Relaxed structures from a DFT study of the reaction TiCl3* → TiCl2* + Cl* (further dissociation; following TiCl4 → TiCl3* + Cl*; the grafted Ti is bonded to two O of the surface) on bare wurtzite ZnO(10-10)

They can include metastable forms and reference structures, such as a clean host or a free molecule. Learned potentials proposed many of the starting structures, and made any amorphous part.

A slab (Cl4O64TiZn64), relaxed in r2SCAN+rVV10 with the first 64 atoms held:
133
Lattice="12.9027 0 0 0 10.3924 0 0 0 25" pbc="T T F"
O 1.611 1.972 6
O 4.837 1.972 6
O 8.062 1.972 6
O 11.288 1.972 6
O 1.611 7.168 6
O 4.837 7.168 6
O 8.062 7.168 6
O 11.288 7.168 6
Zn 1.607 0.163 6.344
Zn 4.833 0.163 6.344
Zn 8.059 0.163 6.344
Zn 11.284 0.163 6.344
Zn 1.607 5.359 6.344
Zn 4.833 5.359 6.344
Zn 8.059 5.359 6.344
Zn 11.284 5.359 6.344
Zn 3.224 2.578 6.815
Zn 6.45 2.578 6.815
Zn 9.675 2.578 6.815
Zn 12.901 2.578 6.815
Zn 3.224 7.774 6.815
Zn 6.45 7.774 6.815
Zn 9.675 7.774 6.815
Zn 12.901 7.774 6.815
O 3.22 4.541 6.964
O 6.446 4.541 6.964
O 9.671 4.541 6.964
O 12.897 4.541 6.964
O 3.22 9.737 6.964
O 6.446 9.737 6.964
O 9.671 9.737 6.964
O 12.897 9.737 6.964
O 0.003 1.941 8.765
O 3.228 1.941 8.765
O 6.454 1.941 8.765
O 9.68 1.941 8.765
O 0.003 7.137 8.765
O 3.228 7.137 8.765
O 6.454 7.137 8.765
O 9.68 7.137 8.765
Zn -0.001 5.179 8.878
Zn 3.225 5.179 8.878
Zn 6.45 5.179 8.878
Zn 9.676 5.179 8.878
Zn -0.001 10.376 8.878
Zn 3.225 10.376 8.878
Zn 6.45 10.376 8.878
Zn 9.676 10.376 8.878
Zn 1.616 2.556 9.675
Zn 4.841 2.556 9.675
Zn 8.067 2.556 9.675
Zn 11.293 2.556 9.675
Zn 1.616 7.752 9.675
Zn 4.841 7.752 9.675
Zn 8.067 7.752 9.675
Zn 11.293 7.752 9.675
O 1.612 4.53 9.758
O 4.838 4.53 9.758
O 8.064 4.53 9.758
O 11.289 4.53 9.758
O 1.612 9.726 9.758
O 4.838 9.726 9.758
O 8.064 9.726 9.758
O 11.289 9.726 9.758
O 1.635 7.164 11.545
O 1.617 1.933 11.57
O 4.821 1.92 11.559
O 8.075 1.94 11.595
O 11.283 1.934 11.593
Zn 1.644 5.206 11.622
Zn 4.857 5.158 11.646
Zn 8.059 5.156 11.64
Zn 11.247 5.206 11.627
O 4.821 7.145 11.587
O 8.083 7.143 11.582
O 11.265 7.167 11.55
Zn 1.737 10.364 11.578
Zn 11.2 10.355 11.59
Zn 4.832 10.342 11.674
Zn 8.061 10.358 11.668
Zn 0.008 2.732 12.158
O 0.018 9.75 12.35
Zn 0.003 7.741 12.421
Zn 6.416 2.539 12.524
Zn 3.244 2.615 12.526
Zn 9.675 2.599 12.548
O 6.463 4.504 12.513
O 3.222 4.57 12.513
O 9.679 4.557 12.542
O 12.896 4.578 12.479
Zn 3.211 7.742 12.546
Zn 6.452 7.772 12.465
Zn 9.683 7.762 12.532
O 3.212 9.707 12.621
O 6.453 9.733 12.577
O 9.69 9.732 12.611
Zn 0.106 0.162 13.989
O 0 7.068 14.224
O 3.131 1.885 14.296
O 6.387 1.914 14.445
O 9.757 1.921 14.409
O 6.464 7.087 14.366
Zn 0.002 5.07 14.465
Zn 3.193 5.115 14.486
Zn 6.466 5.086 14.473
Zn 9.708 5.123 14.505
O 3.109 7.14 14.471
O 9.752 7.137 14.452
Zn 6.435 10.336 14.561
Zn 3.222 10.374 14.564
Zn 9.725 10.365 14.554
Zn 8.064 2.658 15.003
Zn 4.819 7.823 15.007
Zn 8.069 7.893 15.004
O 11.311 4.442 15.249
O 4.831 4.512 15.175
Zn 11.39 7.75 15.24
O 11.528 9.749 15.229
Zn 4.745 2.626 15.327
O 1.591 4.472 15.253
O 8.09 4.495 15.269
Zn 1.472 7.754 15.281
O 4.803 9.65 15.303
O 8.106 9.718 15.301
O 0.134 1.594 15.381
O 1.4 9.742 15.377
Zn 11.195 2.636 15.635
Zn 1.866 2.663 15.638
Ti 12.862 0.028 16.471
Cl 3.498 2.172 17.231
Cl 12.738 7.757 17.181
Cl 10.86 1.317 17.458
Cl 0.915 0.259 18.453

A slab (Cl4O64TiZn64), relaxed in r2SCAN+rVV10 with the first 64 atoms held:
133
Lattice="12.9027 0 0 0 10.3924 0 0 0 25" pbc="T T F"
O 1.611 1.972 6
O 4.837 1.972 6
O 8.062 1.972 6
O 11.288 1.972 6
O 1.611 7.168 6
O 4.837 7.168 6
O 8.062 7.168 6
O 11.288 7.168 6
Zn 1.607 0.163 6.344
Zn 4.833 0.163 6.344
Zn 8.059 0.163 6.344
Zn 11.284 0.163 6.344
Zn 1.607 5.359 6.344
Zn 4.833 5.359 6.344
Zn 8.059 5.359 6.344
Zn 11.284 5.359 6.344
Zn 3.224 2.578 6.815
Zn 6.45 2.578 6.815
Zn 9.676 2.578 6.815
Zn 12.901 2.578 6.815
Zn 3.224 7.774 6.815
Zn 6.45 7.774 6.815
Zn 9.676 7.774 6.815
Zn 12.901 7.774 6.815
O 3.22 4.541 6.964
O 6.446 4.541 6.964
O 9.672 4.541 6.964
O 12.897 4.541 6.964
O 3.22 9.737 6.964
O 6.446 9.737 6.964
O 9.672 9.737 6.964
O 12.897 9.737 6.964
O 0.003 1.941 8.765
O 3.228 1.941 8.765
O 6.454 1.941 8.765
O 9.68 1.941 8.765
O 0.003 7.137 8.765
O 3.228 7.137 8.765
O 6.454 7.137 8.765
O 9.68 7.137 8.765
Zn -0.001 5.179 8.878
Zn 3.225 5.179 8.878
Zn 6.45 5.179 8.878
Zn 9.676 5.179 8.878
Zn -0.001 10.376 8.878
Zn 3.225 10.376 8.878
Zn 6.45 10.376 8.878
Zn 9.676 10.376 8.878
Zn 1.616 2.556 9.675
Zn 4.841 2.556 9.675
Zn 8.067 2.556 9.675
Zn 11.293 2.556 9.675
Zn 1.616 7.752 9.675
Zn 4.841 7.752 9.675
Zn 8.067 7.752 9.675
Zn 11.293 7.752 9.675
O 1.612 4.53 9.758
O 4.838 4.53 9.758
O 8.064 4.53 9.758
O 11.289 4.53 9.758
O 1.612 9.726 9.758
O 4.838 9.726 9.758
O 8.064 9.726 9.758
O 11.289 9.726 9.758
O 1.633 7.148 11.542
O 1.567 1.941 11.568
O 4.83 1.915 11.572
O 8.085 1.941 11.571
O 11.301 1.954 11.576
Zn 1.659 5.19 11.614
Zn 4.86 5.173 11.627
Zn 8.05 5.181 11.646
Zn 11.251 5.212 11.607
O 4.85 7.145 11.554
O 8.066 7.165 11.615
O 11.307 7.18 11.595
Zn 1.67 10.374 11.568
Zn 11.223 10.379 11.58
Zn 4.842 10.331 11.668
Zn 8.056 10.353 11.656
O 12.901 9.671 12.349
Zn 3.197 2.513 12.488
Zn 6.45 2.577 12.453
Zn 9.695 2.62 12.486
Zn 12.89 2.698 12.454
O 3.243 4.467 12.46
O 12.901 4.628 12.472
Zn 0.062 7.699 12.54
Zn 3.231 7.805 12.474
Zn 9.693 7.791 12.509
O 6.452 4.544 12.564
O 9.676 4.587 12.556
Zn 6.413 7.752 12.553
O 6.458 9.718 12.565
O 3.187 9.778 12.605
O 9.694 9.761 12.6
Zn 0.043 0.286 13.889
O 3.266 7.046 14.227
Zn 3.369 5.08 14.334
O 3.101 1.94 14.408
O 6.477 1.883 14.354
O 9.706 1.974 14.37
O 0.001 2.118 14.39
Zn 12.827 5.103 14.387
O 0.111 7.134 14.442
Zn 9.653 0.035 14.499
Zn 6.42 5.186 14.536
Zn 9.692 5.212 14.504
O 6.368 7.168 14.491
O 9.772 7.234 14.473
Zn 6.433 10.292 14.53
Zn 3.132 10.349 14.552
Zn 4.816 2.592 14.978
Zn 8.057 2.774 14.964
Zn 8.04 7.897 15.03
O 1.641 4.76 15.235
Zn 11.428 7.863 15.188
O 11.534 9.886 15.182
O 4.854 4.416 15.293
O 8.073 4.594 15.283
O 11.284 4.59 15.319
Zn 4.662 7.866 15.332
O 8.105 9.732 15.319
O 4.765 9.758 15.27
O 1.278 9.933 15.342
Zn 11.241 2.72 15.377
Zn 1.617 2.844 15.373
Zn 1.75 6.891 15.493
Ti 12.85 10.247 16.459
Cl 3.151 7.422 17.186
Cl 11.155 1.451 17.317
Cl 1.43 1.62 17.367
Cl 12.466 8.267 17.553

A slab (Cl4O64TiZn64), relaxed in r2SCAN+rVV10 with the first 64 atoms held:
133
Lattice="12.9027 0 0 0 10.3924 0 0 0 25" pbc="T T F"
O 1.611 1.972 6
O 4.837 1.972 6
O 8.062 1.972 6
O 11.288 1.972 6
O 1.611 7.168 6
O 4.837 7.168 6
O 8.062 7.168 6
O 11.288 7.168 6
Zn 1.607 0.163 6.344
Zn 4.833 0.163 6.344
Zn 8.059 0.163 6.344
Zn 11.284 0.163 6.344
Zn 1.607 5.359 6.344
Zn 4.833 5.359 6.344
Zn 8.059 5.359 6.344
Zn 11.284 5.359 6.344
Zn 3.224 2.578 6.815
Zn 6.45 2.578 6.815
Zn 9.676 2.578 6.815
Zn 12.901 2.578 6.815
Zn 3.224 7.774 6.815
Zn 6.45 7.774 6.815
Zn 9.676 7.774 6.815
Zn 12.901 7.774 6.815
O 3.22 4.541 6.964
O 6.446 4.541 6.964
O 9.672 4.541 6.964
O 12.897 4.541 6.964
O 3.22 9.737 6.964
O 6.446 9.737 6.964
O 9.672 9.737 6.964
O 12.897 9.737 6.964
O 0.003 1.941 8.765
O 3.228 1.941 8.765
O 6.454 1.941 8.765
O 9.68 1.941 8.765
O 0.003 7.137 8.765
O 3.228 7.137 8.765
O 6.454 7.137 8.765
O 9.68 7.137 8.765
Zn -0.001 5.179 8.878
Zn 3.225 5.179 8.878
Zn 6.45 5.179 8.878
Zn 9.676 5.179 8.878
Zn -0.001 10.376 8.878
Zn 3.225 10.376 8.878
Zn 6.45 10.376 8.878
Zn 9.676 10.376 8.878
Zn 1.616 2.556 9.675
Zn 4.841 2.556 9.675
Zn 8.067 2.556 9.675
Zn 11.293 2.556 9.675
Zn 1.616 7.752 9.675
Zn 4.841 7.752 9.675
Zn 8.067 7.752 9.675
Zn 11.293 7.752 9.675
O 1.612 4.53 9.758
O 4.838 4.53 9.758
O 8.064 4.53 9.758
O 11.289 4.53 9.758
O 1.612 9.726 9.758
O 4.838 9.726 9.758
O 8.064 9.726 9.758
O 11.289 9.726 9.758
O 1.612 1.916 11.522
O 1.625 7.181 11.549
O 4.862 1.922 11.559
O 8.087 1.945 11.604
O 11.28 1.914 11.555
Zn 1.565 5.235 11.568
Zn 4.9 5.2 11.595
O 8.056 7.137 11.607
O 11.277 7.145 11.562
O 4.825 7.165 11.595
Zn 1.603 10.349 11.619
Zn 4.856 10.339 11.637
Zn 11.283 10.328 11.649
Zn 8.069 5.154 11.654
Zn 11.27 5.176 11.651
Zn 8.066 10.35 11.651
Zn 12.899 2.632 12.326
O 3.217 4.533 12.345
Zn 3.223 2.575 12.369
Zn 6.456 2.56 12.495
Zn 9.72 2.559 12.544
O 0.022 4.561 12.515
Zn 3.206 7.803 12.506
Zn 6.437 7.767 12.541
Zn 9.693 7.757 12.542
Zn 12.898 7.758 12.479
O 6.439 4.53 12.571
O 9.676 4.524 12.557
O 0.023 9.737 12.57
O 6.449 9.731 12.564
O 9.674 9.725 12.554
O 3.212 9.761 12.559
Zn 3.158 5.148 14.129
O 0.1 2.097 14.215
O 3.173 2.031 14.263
O 0.063 7.002 14.261
O 6.417 1.898 14.421
O 3.091 7.122 14.386
Zn 3.294 10.327 14.438
O 9.79 1.914 14.471
Zn 0.064 5.02 14.48
Zn 6.435 5.147 14.508
Zn 9.691 5.134 14.517
O 6.381 7.118 14.464
O 9.737 7.119 14.461
Zn 6.417 10.28 14.527
Zn 9.696 10.305 14.516
Zn 12.86 10.309 14.457
Zn 8.101 2.657 14.986
Zn 8.071 7.883 15.015
Zn 4.817 2.609 15.176
O 4.699 4.536 15.194
O 11.319 9.645 15.229
Ti 1.547 2.138 15.297
O 1.781 4.224 15.309
O 8.041 4.489 15.276
O 11.325 4.535 15.259
Zn 11.437 7.755 15.274
O 4.793 9.632 15.301
O 8.059 9.717 15.298
O 1.628 0.273 15.381
Zn 11.341 2.666 15.41
Zn 4.736 7.745 15.357
Zn 1.546 7.414 15.456
Zn 3.299 4.633 16.644
Cl 12.815 2.214 17.163
Cl 0.182 7.599 17.175
Cl 3.565 2.456 17.311
Cl 3.783 6.702 17.384

A slab (Cl4O64TiZn64), relaxed in r2SCAN+rVV10 with the first 64 atoms held:
133
Lattice="12.9027 0 0 0 10.3924 0 0 0 25" pbc="T T F"
O 1.611 1.972 6
O 4.837 1.972 6
O 8.062 1.972 6
O 11.288 1.972 6
O 1.611 7.168 6
O 4.837 7.168 6
O 8.062 7.168 6
O 11.288 7.168 6
Zn 1.607 0.163 6.344
Zn 4.833 0.163 6.344
Zn 8.059 0.163 6.344
Zn 11.284 0.163 6.344
Zn 1.607 5.359 6.344
Zn 4.833 5.359 6.344
Zn 8.059 5.359 6.344
Zn 11.284 5.359 6.344
Zn 3.224 2.578 6.815
Zn 6.45 2.578 6.815
Zn 9.676 2.578 6.815
Zn 12.901 2.578 6.815
Zn 3.224 7.774 6.815
Zn 6.45 7.774 6.815
Zn 9.676 7.774 6.815
Zn 12.901 7.774 6.815
O 3.22 4.541 6.964
O 6.446 4.541 6.964
O 9.672 4.541 6.964
O 12.897 4.541 6.964
O 3.22 9.737 6.964
O 6.446 9.737 6.964
O 9.672 9.737 6.964
O 12.897 9.737 6.964
O 0.003 1.941 8.765
O 3.228 1.941 8.765
O 6.454 1.941 8.765
O 9.68 1.941 8.765
O 0.003 7.137 8.765
O 3.228 7.137 8.765
O 6.454 7.137 8.765
O 9.68 7.137 8.765
Zn -0.001 5.179 8.878
Zn 3.225 5.179 8.878
Zn 6.45 5.179 8.878
Zn 9.676 5.179 8.878
Zn -0.001 10.376 8.878
Zn 3.225 10.376 8.878
Zn 6.45 10.376 8.878
Zn 9.676 10.376 8.878
Zn 1.616 2.556 9.675
Zn 4.841 2.556 9.675
Zn 8.067 2.556 9.675
Zn 11.293 2.556 9.675
Zn 1.616 7.752 9.675
Zn 4.841 7.752 9.675
Zn 8.067 7.752 9.675
Zn 11.293 7.752 9.675
O 1.612 4.53 9.758
O 4.838 4.53 9.758
O 8.064 4.53 9.758
O 11.289 4.53 9.758
O 1.612 9.726 9.758
O 4.838 9.726 9.758
O 8.064 9.726 9.758
O 11.289 9.726 9.758
O 1.61 1.932 11.532
O 11.267 7.131 11.549
O 1.634 7.164 11.543
O 4.847 1.942 11.577
O 8.081 1.942 11.603
O 11.285 1.922 11.567
Zn 1.57 5.213 11.58
Zn 4.906 5.201 11.591
O 8.059 7.149 11.613
O 4.832 7.167 11.588
Zn 11.258 10.339 11.634
Zn 1.599 10.369 11.6
Zn 4.875 10.36 11.623
Zn 8.071 5.167 11.654
Zn 11.273 5.164 11.653
Zn 8.067 10.345 11.655
Zn 0 2.61 12.385
Zn 3.207 2.575 12.41
O 3.23 4.528 12.364
Zn 6.458 2.579 12.495
Zn 9.712 2.567 12.543
O 0.023 4.541 12.525
Zn 12.897 7.735 12.456
Zn 3.209 7.813 12.493
O 0.014 9.726 12.512
O 3.214 9.785 12.518
O 6.443 4.546 12.577
O 9.672 4.529 12.558
Zn 9.704 7.743 12.562
Zn 6.436 7.771 12.552
O 6.446 9.74 12.574
O 9.674 9.717 12.562
Zn 3.243 5.294 14.09
O 0.001 7.06 14.243
O 0.158 2.003 14.264
O 3.091 2.016 14.324
O 6.401 1.925 14.423
O 3.161 7.272 14.388
Zn 3.326 10.198 14.392
Zn 12.799 10.183 14.378
O 9.77 1.906 14.462
Zn 0.007 5.064 14.471
Zn 9.694 5.137 14.526
Zn 6.434 5.17 14.523
O 6.385 7.141 14.473
O 9.749 7.121 14.485
Zn 6.433 10.31 14.532
Zn 9.679 10.303 14.522
Zn 8.095 2.677 14.989
Zn 8.081 7.88 15.029
Zn 4.781 2.622 15.151
O 4.701 4.534 15.195
O 11.313 4.461 15.237
O 8.04 4.505 15.285
O 8.053 9.716 15.314
O 11.289 9.68 15.295
O 1.612 0.029 15.369
Ti 1.557 1.799 15.399
Zn 11.361 2.6 15.385
O 1.788 4.968 15.396
Zn 4.776 7.816 15.422
Zn 11.439 7.777 15.352
O 4.822 9.719 15.368
Zn 1.539 7.075 15.488
Zn 3.305 4.786 16.642
Cl 12.835 2.18 17.178
Cl 0.121 7.526 17.188
Cl 3.347 2.55 17.267
Cl 4.032 6.773 17.45

A slab (Cl4O64TiZn64), relaxed in r2SCAN+rVV10 with the first 64 atoms held:
133
Lattice="12.9027 0 0 0 10.3924 0 0 0 25" pbc="T T F"
O 1.611 1.972 6
O 4.837 1.972 6
O 8.062 1.972 6
O 11.288 1.972 6
O 1.611 7.168 6
O 4.837 7.168 6
O 8.062 7.168 6
O 11.288 7.168 6
Zn 1.607 0.163 6.344
Zn 4.833 0.163 6.344
Zn 8.059 0.163 6.344
Zn 11.284 0.163 6.344
Zn 1.607 5.359 6.344
Zn 4.833 5.359 6.344
Zn 8.059 5.359 6.344
Zn 11.284 5.359 6.344
Zn 3.224 2.578 6.815
Zn 6.45 2.578 6.815
Zn 9.676 2.578 6.815
Zn 12.901 2.578 6.815
Zn 3.224 7.774 6.815
Zn 6.45 7.774 6.815
Zn 9.676 7.774 6.815
Zn 12.901 7.774 6.815
O 3.22 4.541 6.964
O 6.446 4.541 6.964
O 9.672 4.541 6.964
O 12.897 4.541 6.964
O 3.22 9.737 6.964
O 6.446 9.737 6.964
O 9.672 9.737 6.964
O 12.897 9.737 6.964
O 0.003 1.941 8.765
O 3.228 1.941 8.765
O 6.454 1.941 8.765
O 9.68 1.941 8.765
O 0.003 7.137 8.765
O 3.228 7.137 8.765
O 6.454 7.137 8.765
O 9.68 7.137 8.765
Zn -0.001 5.179 8.878
Zn 3.225 5.179 8.878
Zn 6.45 5.179 8.878
Zn 9.676 5.179 8.878
Zn -0.001 10.376 8.878
Zn 3.225 10.376 8.878
Zn 6.45 10.376 8.878
Zn 9.676 10.376 8.878
Zn 1.616 2.556 9.675
Zn 4.841 2.556 9.675
Zn 8.067 2.556 9.675
Zn 11.293 2.556 9.675
Zn 1.616 7.752 9.675
Zn 4.841 7.752 9.675
Zn 8.067 7.752 9.675
Zn 11.293 7.752 9.675
O 1.612 4.53 9.758
O 4.838 4.53 9.758
O 8.064 4.53 9.758
O 11.289 4.53 9.758
O 1.612 9.726 9.758
O 4.838 9.726 9.758
O 8.064 9.726 9.758
O 11.289 9.726 9.758
O 4.84 1.914 11.538
O 1.621 1.933 11.552
O 8.089 1.946 11.575
O 11.267 1.934 11.58
Zn 1.591 5.208 11.579
Zn 4.887 5.199 11.583
Zn 11.253 5.174 11.64
O 8.071 7.109 11.561
O 1.612 7.169 11.57
O 4.823 7.162 11.569
O 11.318 7.155 11.591
Zn 4.873 10.345 11.639
Zn 1.599 10.364 11.623
Zn 11.286 10.353 11.646
Zn 8.05 5.122 11.664
Zn 8.063 10.368 11.655
O 3.229 4.492 12.348
Zn 12.893 2.644 12.354
Zn 3.25 2.525 12.458
Zn 6.452 2.585 12.461
O 9.673 4.502 12.523
O 0.014 4.594 12.512
Zn 6.466 7.747 12.464
Zn 0.024 7.76 12.527
Zn 3.212 7.818 12.455
Zn 9.673 7.786 12.454
Zn 9.669 2.538 12.61
O 6.406 4.556 12.579
O 0.02 9.732 12.589
O 6.457 9.699 12.557
O 9.683 9.747 12.57
O 3.212 9.774 12.574
Zn 3.293 5.011 14.149
O 0.079 2.104 14.241
O 6.386 1.935 14.267
O 3.235 7.029 14.3
O 9.67 7.073 14.339
Zn 3.316 0.032 14.439
O 3.251 2.099 14.409
O 6.415 7.047 14.371
Zn 6.462 0.001 14.512
O 9.689 1.953 14.541
Zn 0.028 4.98 14.461
Zn 9.627 5.074 14.473
O 0.094 7.069 14.453
Zn 9.682 10.365 14.548
Zn 12.839 10.372 14.458
Zn 6.386 5.07 14.553
Zn 11.29 7.811 14.99
Zn 4.829 7.895 14.977
Zn 8.046 7.873 14.96
O 1.723 4.237 15.206
O 8.02 4.476 15.246
O 11.287 4.585 15.249
Ti 1.554 2.15 15.344
O 11.321 9.646 15.265
O 4.819 9.706 15.29
O 8.058 9.685 15.274
O 1.627 0.289 15.374
Zn 7.966 2.58 15.361
Zn 11.263 2.704 15.414
O 4.663 4.536 15.445
Zn 1.691 7.19 15.401
Zn 4.991 2.567 15.501
Zn 3.092 4.585 16.692
Cl 12.673 2.192 17.145
Cl 6.591 2.118 17.193
Cl 3.068 2.488 17.488
Cl 2.434 6.64 17.459
